DFT results

formula  symmetry  system  functional  remark  result
clean Ge(001)-2×1  -  reaction GeH4(g) → GeH3* + H* (dissociative adsorption; GeH3 goes to the Sn atom and H to the Ge atom) at the two atoms of one dimer (bare Ge and bare Sn), 2.56 nm² cell  rev-vdW-DF2//r²SCAN+rVV10  r2SCAN+rVV10 missed its lab check on barriers; the saddle covers only part of the step  transition-state energy relative to the adsorbed state 0.48 eV; energy of the transition state above the separated reactants 0.18 eV
hexagonal dipalladium silicide (Pd$_{2}$Si)  No. 189  Va$_{\mathrm{Pd}}$, Pd site, Wyckoff position 3f  RPBE + dilute-defect thermodynamics  not checked against measurements; the crystal distorts easily, so it may depend on the cell; may depend on the cell's size  effective defect formation energy in the stoichiometric compound at low temperature 0.89 eV
O vacancy in a stack of amorphous HfO2 and amorphous SiO2 between TiN(001) electrodes with 1.7 more O per nm²  -  2.0 Å from the electrode's outer plane at interface 2 (with the amorphous SiO$_{2}$), at a site bonded to 1 Si + 1 Ti, 8.6×10¹³ per cm²  HSE06  one site in one model  change in the electrode's Bader electron count caused by the defect 0.23
Si(111) surface with each outermost Si atom capped by one H atom  -  surface Si atom (bonded to 4 Si; 0.8 Å below the surface's top heavy atom; one of 9 alike)  r²SCAN on r²SCAN+rVV10 geometries  -  Si Bader charge (ground state) -0.06 e; Bader charge on core-ionised Si, counting the hole's positive charge -1.57 e
thermal ALD growth of NiSi on the Ni/Si-terminated (111) surface of NiSi from nickel N,N'-dimethylacetamidinate, Ni(Me-amd)2, followed by SiH$_{4}$  -  doses: 10 Pa for 2 s then 100 Pa for 10 s, with 5 s purges, Me-amd: N,N'-dimethylacetamidinate  a mean-field microkinetic model on r²SCAN+rVV10//rev-vdW-DF2 (worse than guessing on published processes)  this model missed its lab check; growth from the precursor alone may be false; the precursor already loosens a ligand as it lands; the model has no sink for the precursor's carbon, so any that stays limits growth; saturation is unsure, as dense layers rebuild the surface; no growth of NiSi, with solid C favoured; that may be false, as this functional puts deposition too far uphill  net number of Ni atoms deposited per unit area per cycle at 100 °C 0.00 atoms/nm²; net number of Si atoms deposited per unit area per cycle at 100 °C 0.00 atoms/nm²
amorphous In-Ga-Zn oxide (In:Ga:Zn = 2:3:1)  -  O atom (bonded to 2 In and 1 Ga at 1.83 to 2.11 Å), defect-free, quenched sample 2  r²SCAN with semicore states  such values missed their lab check; a learned potential made the glass  ¹⁷O quadrupole coupling C_Q (eQV_zz/h) 5.56 MHz
S substituting for Ni at the coincidence interface of Pnma NiSi(010) with two sheets of graphene  -  a single solute atom per 1.13 nm², 4:21 in-plane cell ratio, misoriented by 12.6°, graphene strained 2.4%/1%  rev-vdW-DF2  not checked against measurements; an idealized interface, with no sites tried inside the graphene; the solute relaxes over 1 Å off that site  energy of the solute at its most stable segregation site minus that on a substitutional site in bulk NiSi -4.04 eV
2H-aluminium nitride  -  Va$_{\mathrm{N}}$–B$_{\mathrm{Al}}$ center, in the q = +3 charge state  r2SCAN  such values missed their lab check  N 1s ΔBE (initial state, defective minus perfect crystal, 3-atom average at 2.0 Å from the defect center) 2.17 eV; N 1s ΔBE (initial state, defective minus perfect crystal, 2-atom average at 3.3 Å from the defect center) 1.73 eV; initial-state ΔBE(N 1s) vs. defect-free crystal (single atom at r = 5.3 Å from defect center) 1.80 eV
H-terminated Ge(001)-(2×1) under +1.5% in-plane strain  -  reaction H* + H* → H2(g) (recombinative desorption; both atoms leave one Ge atom) with both atoms from the first of two neighbouring top atoms that aren't dimerised (GeH-H and GeH-H), surface cell area 2.64 nm²  r²SCAN+rVV10  -  R(H-H) in the transition-state geometry, new bond 1.22 Å; R(Ge-H) in the transition-state geometry, shorter of the two bonds broken 1.60 Å; transition-state interatomic distance of the Ge–H bond broken in the reaction, larger of two values 1.71 Å; lower bound on the imaginary mode frequency at the first-order saddle point 1148 cm⁻¹
B-ditantalum pentoxide  -  Mo$_{\mathrm{Ta}}$  HSE06  -  zero-phonon line for hole capture in charge state 0 2.87 eV; structural relaxation energy after a defect of charge 0 captures a hole 1.05 eV; mean phonon energy ħω for hole capture at q = 0 84 meV; lower limit of the Huang-Rhys parameter for hole capture at q = 0 12.5; classical hole capture barrier (q = 0) 0.78 eV; emission maximum assuming radiative hole capture by a center of charge 0 1.82 eV
atomic carbon adsorbed on ruthenium (10-15) with oxygen preadsorbed at 14.8 atoms/nm²  -  1.35 nm² surface supercell  RPBE//rev-vdW-DF2  the same calculation in rev-vdW-DF2 missed its lab check on clean surfaces; the surface itself rearranges; the layer rearranges into a higher form than its reference, and a lower one may exist; the search may have missed a lower arrangement of the layer  E$_{f}$ (vs. CH$_{4}$(g), H$_{2}$(g)) 2.69 eV; shift in adsorption energy vs. the clean surface (positive if weaker) 1.28 eV
the gas-phase ion-pair formation e⁻ + CHBr2 → CBr2⁺ + H⁻ + e⁻  -  -  CCSD(T)//ωB97X-D3(BJ)  not checked against measurements  thermodynamic threshold energy at 0 K 11.79 eV